thermal ALD of Ru on Ru(10-15) using Ru(acac)2(CO)2 and HCOOH, doses: 10 Pa for 2 s then 100 Pa for 10 s, with 5 s purges, acac: acetylacetonate by a mean-field microkinetic model on RPBE//rev-vdW-DF2 (worse than guessing on published processes) (remark: this model missed its lab check; every site acts as a step edge in the model; the precursor already loosens a ligand as it lands; the model has no sink for the precursor's carbon, so any that stays limits growth; no growth of Ru; that may be false, as this functional puts deposition too far uphill) -> net growth per cycle of ruthenium at a deposition temperature of 100 °C 0.00 atoms/nm², net growth per cycle of ruthenium at a deposition temperature of 200 °C 0.00 atoms/nm², net growth per cycle of ruthenium at a deposition temperature of 300 °C 0.00 atoms/nm², net growth per cycle of ruthenium at a deposition temperature of 400 °C 0.00 atoms/nm²